A Te monovacancy in Ag₂CdGeTeSe₃ (Cm, #8) (defect formation energy minimized over growth conditions) was studied in r2SCAN+rVV10 with HSE06 band edges (remark: further charges may be stable), where its defect formation energy ΔHD,q (q = 0, EF = EV) equals 1.48 eV.
H in an interstitial position in CsCdAsSe₃ (P2₁/c, #14) (defect formation energy minimized over growth conditions) was studied in r2SCAN+rVV10 with HSE06 band edges (remark: further charges may be stable), where its defect formation energy ΔHD,q (q = +1, EF = EV) equals 0.17 eV, its defect formation energy ΔHD,q (q = 0, EF = EV) equals 1.75 eV and its defect formation energy ΔHD,q (q = -1, EF = EV) equals 3.21 eV.